Mn2VF6 in #136 by HSE06 hybrid DFT => ε∞ 2.32, optical refractive index 1.52, double refraction 0.022, reflectivity below the band gap 0.043, electronic part of the polarisability (αel) 8.51 Å³ per formula unit
La2YInO6 in #14 by HSE06 hybrid DFT => ε∞ 4.09, optical refractive index 2.02, double refraction 0.048, reflectivity below the band gap 0.115, electronic part of the polarisability (αel) 17.8 Å³ per formula unit
DyCdGa in #189 by HSE06 hybrid DFT => intrinsic charge-carrier density (ni, 300 K) 3.5e+20 cm⁻³, intrinsic charge-carrier density (ni, 600 K) 3.8e+20 cm⁻³, intrinsic charge-carrier density (ni, 900 K) 4.5e+20 cm⁻³
Be2Ge2As3P in #5 by r2SCAN meta-GGA => Fröhlich electron-phonon coupling parameter for holes 0.100, polaron binding energy for holes 4.0 meV, effective LO phonon energy ħω_LO 40 meV
PtSe2 in R-3m, electrons by HSE06+SOC => absolute Seebeck coefficient S(T = 300 K) at doping level N = 1e+18 cm⁻³ -550 uV/K, absolute Seebeck coefficient S(T = 300 K) at doping level N = 1e+19 cm⁻³ -355 uV/K, absolute Seebeck coefficient S(T = 300 K) at doping level N = 1e+20 cm⁻³ -179 uV/K, absolute Seebeck coefficient S(T = 300 K) at doping level N = 1e+21 cm⁻³ -62 uV/K
TiS3 in #11 by r2SCAN+rVV10 (remark: without LO-TO splitting) => maximum zone-center phonon frequency (no LO-TO splitting) 569 cm^-1; vs experiment: highest zone-centre phonon 559 cm⁻¹ (Ag diatomic S-S stretch, Raman)
Hg3BeSe4 in I-42m by r2SCAN+SOC (remark: The undoped crystal's own electrons and holes change the coefficient by 10 μV/K or more up to 10¹⁹ per cm³ at 600 K and up to 10¹⁹ at 900 K, and the second set's often at heavier doping and lower temperature too. Those values, of which some even have their sign reversed, hang on the gap, and on giving electrons and holes the same relaxation time. r2SCAN usually makes a gap too narrow. HSE06 gives these bands a gap of 0.71 eV) => intrinsic electrical conductivity in the a direction divided by the relaxation time at room temperature 0.0096 ×10¹⁸ per Ω m s, intrinsic electrical conductivity in the a direction divided by the relaxation time at 600 K 0.28 ×10¹⁸ per Ω m s, intrinsic electrical conductivity in the a direction divided by the relaxation time at 900 K 1.0 ×10¹⁸ per Ω m s, intrinsic c-axis conductivity normalised by the relaxation time τ at room temperature 0.0068 ×10¹⁸ per Ω m s, intrinsic c-axis conductivity normalised by the relaxation time τ at 600 K 0.21 ×10¹⁸ per Ω m s, intrinsic c-axis conductivity normalised by the relaxation time τ at 900 K 0.80 ×10¹⁸ per Ω m s
YNb3S6 in #193, T = 600 K by r2SCAN meta-GGA => median phonon group velocity (heat-carrying modes, κ_max direction) 2.5 km/s, median lifetime of phonons carrying heat along the best-conducting direction 8.3 ps